transition-state theory on r2SCAN+rVV10 run on borophosphosilicate glass with three B and two P to 14 Si (modelled as Si28B6P4O75), reaction B-O + NH3 → B-NH2 + H-O of one molecule with one B-O bond, at one 1.36 Å bond picked for a low product, with the attacked B bonded to 3 O, and the leaving O to 1 B and 1 Si at an angle of 149° to the bond (remark: not checked against measurements; the glass is a bond-switching model; may be several orders of magnitude too high; no tunnelling or back reaction) finished: log10 rate coefficient (s⁻¹, molecule already at the bond, 25 °C) = -11.2, reaction rate per bond at 25 °C in equilibrium with a gas reservoir at 1 bar (log10 of the value in s⁻¹) = -11.2
transition-state theory on r2SCAN+rVV10 run on non-crystalline sp² BN, reaction B-N + NH3 → B-NH2 + H-N of one molecule with one B-N bond, attack on B bonded to 3 N, cleaving one typical 1.46 Å bond to N that links 3 B, at 106° and 128° to that bond (remark: not checked against measurements; the glass is a bond-switching model; other bonds change too; may be several orders of magnitude too high; the highest of 2 saddles; the molecule is no longer intact at the start; no tunnelling or back reaction) finished: log10 rate coefficient (s⁻¹, molecule already at the bond, 25 °C) = -15.3